Calculated properties

| Compound | Symmetry | Case | Theory | Remark | Result |
|---|---|---|---|---|---|
| Re | P63/mmc | inclusion of four cubically stacked layers on (0001), both faces together | RPBE on r²SCAN geometries | not checked against measurements | fault energy 468 mJ/m² |
| CH<sub>3</sub>CHCH<sub>2</sub>* → CH<sub>3</sub>CHCH* + H* on Ru(10-11) | - | - | harmonic transition-state theory on RPBE//rev-vdW-DF2 | - | log10 of the forward rate constant in s⁻¹ (200 °C) 10.2; log10 of the forward rate constant in s⁻¹ (300 °C) 10.7; log10 of the forward rate constant in s⁻¹ (400 °C) 11.1; log10 of the backward rate constant in s⁻¹ (300 °C, per site at unit coverages) 6.3; log10 of the reaction probability per collision from the gas (300 °C) -1.8 |
| gas-phase dissociative electron attachment e⁻ + Mo(NtBu)2(NH2) → Mo(NtBu)2 + NH2⁻ | - | - | B2GP-PLYP-D3(BJ)//ωB97X-D3(BJ) | not checked against measurements; a ground state's spin is unsure | thermochemical threshold energy at 0 K 3.51 eV |
| hydroxylated (0001) surface of α-Al<sub>2</sub>O<sub>3</sub> with a bridging OH density of 15.3 nm⁻² | - | P atom (bonded to 5 F, and to O of the surface) of intact adsorbed PF5, θ = 0.73 nm⁻² | HSE06 ΔSCF on r²SCAN+rVV10 geometries | not checked against measurements; at best metastable, as a reacted form is lower; a bond of the surface opens | core-level P 2p3/2 binding-energy shift (relative to P bonded to 5 F in gaseous PF5) -3.80 eV |
| Si | - | interstitial Ir, spin-1/2 center with charge 0, near-Cs symmetry | r²SCAN on HSE06 geometries | - | net spin on all the Ir atoms 0.15 electrons; net spin on all the Si atoms 0.85 electrons |
| hydroxylated monoclinic ZrO2(-111), with 4.5 bridging OH per nm² | - | reaction O-Zr(C5H5)(NMe2)2* + O3 → O-Zr(NMe2)2(C5H5O3)* (oxidant's insertion; following O-H* + ZrCp(NMe2)3 → O-Zr(C5H5)(NMe2)2* + HNMe2; the grafted Zr is bonded to two O of the surface), 1.33 nm² cell | RPBE//r²SCAN+rVV10 | not checked against measurements | reaction energy (from the separated reactants to the product) -0.37 eV |
| gas-phase reaction Ru(cyclo[CHCHCHCHN])(EtCp) + C6H5OH → Ru(OC6H5)(EtCp) + cyclo[CHCHCHCHNH] | - | second reactant: a molecular model of a phenolic hydroxyl; surface modeled: an oxidised carbon mask, or a resist | r²SCAN-D4//ωB97X-D3(BJ) | not checked against measurements; the saddle lies below the separated products | activation enthalpy at 298 K (from separated reactants, singlet path) 69.3 kJ/mol |
| clean (110) facet of W | - | reaction HfCl4 → HfCl3* + Cl* at a full inhibitor layer of 1,3-diisopropylimidazol-2-ylidene (bound by IiPr → C9H15N2* + ½ H2; 1.3 per nm²), less one molecule per cell,, slab cell with a surface area of 1.48 nm² | optB88-vdW//r²SCAN+rVV10 | not checked against measurements | reaction energy (from the separated reactants to the adsorbed products) -2.42 eV |